Simulation summary

crystal  space group  system  functional  remark  energy of substitution [eV]
Sn3PtS6Te2  Cm  Ga substituting for Sn (next to 4 S and 2 Te), 1 in 12  HSE06  doubtful: it includes the strain energy of another functional's geometry  0.17
SrRuFeO6  P312  Os substituting for Fe, 1 in 6  r²SCAN  -  0.06
D022 NbAl3  I4/mmm  Ge substituting for Al (site 2 of 2), 1 in 27  LDA  doubtful: it includes the strain energy of another functional's geometry  0.45
Zr5AlPb2  C2/c  Ga substituting for Al, 1 in 4  PET-OMat-S (machine-learned potential)  -  -0.30
γ-Nb4N3  -  Sc atom occupying a Nb lattice site (4-fold site), 1 of 20 replaced  r²SCAN  -  -0.73
anti-ThCr2Si2-type La2BiO2  -  Cl atom occupying an O lattice site, 1 of 10 replaced  GGA-PBEsol  -  3.29
BiInS3  Pnma  As substituting for Bi, 1 in 8  vdW-DF-cx  doubtful: it includes the strain energy of another functional's geometry  0.83
copper mercury tin telluride Cu2HgSnTe4  I-42m, No. 121  Sb atom occupying a Sn lattice site, 1 of 4 replaced  MACE-MPA-0 (machine-learned potential)  -  0.72
intermetallic Na2AuSn3  P63/mmc, No. 194  In atom occupying a Na lattice site (6-fold site), 1 of 8 replaced  PET-OMat-S (machine-learned potential)  -  0.81
rubidium potassium zinc germanide Rb3KZn2Ge2  Pm, No. 6  Ba atom occupying a Rb lattice site (site 3 of 3), 1 of 12 replaced  HSE06  doubtful: it includes the strain energy of another functional's geometry  -0.27
SbS2  C2/m, No. 12  Bi atom occupying a Sb lattice site (site 2 of 2), 1 of 12 replaced  LDA  doubtful: it includes the strain energy of another functional's geometry  -0.21
intermetallic ScMnRh2  P4/mmm, No. 123  Ag atom occupying a Rh lattice site, 1 of 16 replaced  GGA-PBEsol  -  1.25
VPt3  Pm-3m  Na substituting for Pt, 1 in 24  HSE06  -  1.86
scandium cadmium selenide Sc2CdSe4  I41/amd, No. 141  Pb atom occupying a Sc lattice site, 1 of 8 replaced  WC  doubtful: it includes the strain energy of another functional's geometry  4.03
Ga2Al4AsSb5  Pmm2, No. 25  Ge atom occupying a Ga lattice site, 1 of 8 replaced  LAK  doubtful: it includes the strain energy of another functional's geometry  1.37
LaPdGeN  P4/nmm, No. 129  C atom occupying a N lattice site, 1 of 8 replaced  MACE-MPA-0 (machine-learned potential)  -  1.93
TaGe2 (tantalum digermanide)  P3212, No. 153  Ga atom occupying a Ge lattice site, 1 of 18 replaced  HSE06  -  -0.26
lithium zinc gallium selenide LiZn2GaSe4  I-42m, No. 121  Al atom occupying a Ga lattice site, 1 of 4 replaced  r2SCAN+D3(BJ)  -  -0.78
famatinite Cu3SbS4  -  Ta atom occupying a Sb lattice site, 1 of 4 replaced  HSE06  doubtful: it includes the strain energy of another functional's geometry  -2.78
InGa7Te3Se5  P3m1  S substituting for Se (site 3 of 5), 1 in 15  r2SCAN+D4  -  -0.12
indium gallium aluminum phosphide In3GaAl4P8  P3m1, No. 156  Zn atom occupying a Ga lattice site, 1 of 4 replaced  GGA-PBEsol  -  0.82
zinc aluminum tin nitride ZnAl2SnN4  Pm, No. 6  Bi atom occupying a Sn lattice site, 1 of 4 replaced  r²SCAN  -  2.92
intermetallic Ru2ZnAl3  P4/mmm, No. 123  Ag atom occupying a Zn lattice site, 1 of 4 replaced  AM05  doubtful: it includes the strain energy of another functional's geometry  0.16
barium gold zinc germanide BaAuZn2Ge  I4mm, No. 107  Cd atom occupying an Au lattice site, 1 of 5 replaced  r²SCAN  -  0.84